Simulation summary

transition-state theory on r2SCAN+rVV10 predicts that the reaction O-H* + InMe3 → O-InMe2* + CH4 (InMe3 = trimethylindium) at a full inhibitor layer of butanethiol (bound by BuSH + OH* → C4H9S* + H2O; 3.3 per nm²), less one molecule per cell, on amorphous HfO₂ surface bearing 6.7 OH groups per nm² (1.19 nm² cell, gas at 10 Pa) (remark: not checked against measurements; one patch of a glass that a learned potential made; with estimated vibrations) has a Arrhenius activation energy of the reaction from the adsorbed state (250 °C) of 0.72 eV, a log10 of the prefactor of the reaction from the adsorbed state in s⁻¹ (250 °C) of 13.2, a log10 of the rate constant of the reaction from the adsorbed state in s⁻¹ (250 °C) of 6.2, a log10 of the reverse rate constant in s⁻¹ (250 °C) of -3.6, a Arrhenius activation energy of desorption of the gaseous product (250 °C) of 0.07 eV and a log10 of the prefactor of desorption of the gaseous product in s⁻¹ (250 °C) of 12.9.
transition-state theory on rev-vdW-DF2//r2SCAN+rVV10 gives the reaction Si(OH)(OtBu)3 → Si(OtBu)3* + OH* (Si(OH)(OtBu)3 = tris(tert-butoxy)(hydroxy)silane) at a full inhibitor layer of butanethiol (bound by BuSH → C4H9S* + ½ H2; 6.1 per nm²) on bare tungsten(110) (1.48 nm² cell, gas at 10 Pa) (remark: not checked against measurements; a surface atom is drawn up, over an unknown barrier; from a constrained structure, not a true saddle; its electronic state is in doubt; with estimated vibrations) a Arrhenius activation energy of the reaction from the adsorbed state (250 °C) of 9.97 eV, a log10 of the rate constant of the reaction from the adsorbed state in s⁻¹ (250 °C) of -84.6 and a log10 of the reaction probability per collision (250 °C) of -100.1.
transition-state theory on r2SCAN+rVV10 predicts that the reaction [C6H13S]* + Mo(CO)6 → [C6H13S]Mo(CO)5* + CO at a full inhibitor layer of hexanethiol (bound by HexSH → C6H13S* + ½ H2; 5.6 per nm²), less one molecule per cell, on bare TiN(100) surface (1.78 nm² cell, gas at 10 Pa) (remark: not checked against measurements; a higher saddle may lie on the way; from a constrained structure, not a true saddle; with estimated vibrations) has a Arrhenius activation energy of the reaction from the adsorbed state (250 °C) of 2.76 eV, a log10 of the prefactor of the reaction from the adsorbed state in s⁻¹ (250 °C) of 10.6, a log10 of the rate constant of the reaction from the adsorbed state in s⁻¹ (250 °C) of -16.0 and a log10 of the reaction probability per collision (250 °C) of -28.2.
transition-state theory on optB88-vdW//r2SCAN+rVV10 predicts that the reaction O-H* + Si(NCO)4 → O-Si(NCO)3* + HNCO at a full inhibitor layer of (dimethylamino)trimethylsilane (bound by SiMe3(NMe2) + H* → SiC3H9* + C2H7N; 0.7 per nm²) on methyl-terminated amorphous SiO₂ with residual OH (2.8 Si-CH₃ and 1.4 OH per nm²), a model of SiOCH (1.45 nm² cell, gas at 10 Pa) (remark: not checked against measurements; one patch of a glass that a learned potential made; the slab may have a lower form; with estimated vibrations) has a Arrhenius activation energy of the reaction from the adsorbed state (250 °C) of 1.73 eV, a log10 of the rate constant of the reaction from the adsorbed state in s⁻¹ (250 °C) of -5.6, a log10 of the reverse rate constant in s⁻¹ (250 °C) of -4.6, a Arrhenius activation energy of desorption of the gaseous product (250 °C) of 0.35 eV, a log10 of the rate constant of desorption of the gaseous product in s⁻¹ (250 °C) of 11.9 and a log10 of the reaction probability per collision (250 °C) of -15.2.
transition-state theory on optB88-vdW//r2SCAN+rVV10 predicts that the reaction TiCl4 → TiCl3* + Cl* at a full inhibitor layer of (dimethylamino)trimethylsilane (bound by SiMe3(NMe2) → SiC5H14N* + ½ H2; 1.9 per nm²) on bare ruthenium(0001) (1.57 nm² cell, gas at 10 Pa) (remark: not checked against measurements; a higher saddle may lie on the way; from a constrained structure, not a true saddle; may include the layer's own decomposition; the adsorbed precursor is ionized, so this holds only at about one per cell; the inhibitors move aside, over an unknown barrier; the rate leaves out the wait in a deeper state, so may be far too fast; the top may be a constrained point on the way into the layer; with estimated vibrations) has a Arrhenius activation energy of the reaction from the adsorbed state (250 °C) of 0.48 eV.
transition-state theory on optB88-vdW//r2SCAN+rVV10 predicts that the reaction C8H18O3P* + H2O → OctPO3H2 + OH* at a full inhibitor layer of octylphosphonic acid (bound by OctPO3H2 → PC8H18O3* + ½ H2; 5.4 per nm²) on bare copper(111) (1.48 nm² cell, gas at 10 Pa) (remark: r2SCAN+rVV10 missed its lab check on layers' densities and losses; a higher saddle may lie on the way; an unconfirmed saddle; includes a rearrangement of the surface; other bonds change too; with estimated vibrations) has a Arrhenius activation energy of the reaction from the adsorbed state (250 °C) of 0.52 eV and a log10 of the rate constant of the reaction from the adsorbed state in s⁻¹ (250 °C) of 7.5.